Simulation summary

Crystal & Space group & System & Method & Remark & Result \\
\hline
Ba3NF3 & P2_1/m, #11 & - & HSE06 hybrid DFT & - & cell parameter a 7.628 Å; unit-cell edge length b 4.041 Å; lattice parameter c 10.64 Å; mass density 4.998 g/cm^3; nearest-neighbor distance averaged over all atoms 2.657 Å; angle between the a and c axes of the conventional cell 101.9 deg \\
hafnium iridium bismuth antimonide Hf2Ir2BiSb & P-4m2, #115 & - & HSE06 hybrid DFT & - & cell parameter a 4.483 Å; lattice parameter c 6.342 Å; mass density 13.97 g/cm^3; nearest-neighbor distance averaged over all atoms 2.738 Å \\
PbHg4S4Se & R3m & on the lattice of CdHg4S4Se & r2SCAN meta-GGA & - & calculated band-gap energy 0.33 eV \\
Cs2AsCl5 & I4mm, #107 & - & TASK & doubtful & CBM effective mass 2.85 m0 \\
Pb2GeSeTe2 & Imm2, #44 & - & DFT-LDA & - & hole effective mass m_h* harmonically averaged over directions 0.094 m0 \\
Ca-Au-Cu compound CaAuCu & Imm2, #44 & - & r2SCAN meta-GGA & - & calculated band-gap energy 0.00 eV \\
TaNb3B3C & Cm, #8 & - & PET-OMat-S (machine-learned potential) & - & E_form -0.54 eV atom⁻¹ \\
Ca-Pt-Cu compound Ca2PtCu3 & R-3m, #166 & - & PET-OMat-S (machine-learned potential) & - & average volume per atom 17.6 Å³ per atom \\
cobalt tin fluoride CoSnF6 & R-3, #148 & - & MS0 & - & maximum atom-resolved spin moment 2.789 Bohr magnetons \\
Pb5S2Se2Te & R3m, #160 & ε_[0001] = +1%, uniaxial & MACE-MPA-0 (machine-learned potential) & - & elastic strain energy 0.359 meV per atom; axial stress under uniaxial loading (tensile positive) 0.387 GPa \\
TaTi3Sb2P2 & P3m1, #156 & - & PET-OMat-S (machine-learned potential) & without LO-TO splitting & maximum zone-center phonon frequency (no LO-TO splitting) 411 cm^-1 \\
Ta-Nb-Pt compound TaNb3Pt4 & Fmm2, #42 & - & DFT (PBEsol) & - & electronic DOS in a window of about ±0.4 eV centered on the Fermi energy 0.790 states/eV per atom; shear modulus (VRH average) 120.3 GPa; E_Hill 312.4 GPa; highest Γ-point phonon frequency of the simulation cell 242.4 cm^-1; formation energy referenced to the Pmma phases of NbPt and TaPt -2.416 meV per atom; polycrystalline Poisson's ratio ν (Hill average) 0.298 \\
V-Mo compound V2Mo & I4/mmm, #139 & - & DFT (PBEsol) & - & average volume per atom 13.6 Å³ per atom \\
PdBaAs & P-6m2 & - & DFT (PBEsol) & - & mass density 6.983 g/cm^3; nearest-neighbor distance averaged over all atoms 2.803 Å; cell parameter a 4.317 Å; lattice parameter c 4.694 Å; ⟨d⟩ from the Pd site to its 3 NNs 2.493 Å \\
tungsten germanide WGe2 & I4/mmm, #139 & - & DFT-LDA & without LO-TO splitting & maximum zone-center phonon frequency (no LO-TO splitting) 272 cm^-1 \\
Cs2KRbPt2C4 & Cm, #8 & - & r2SCAN meta-GGA & doubtful & CBM effective mass 0.35 m0 \\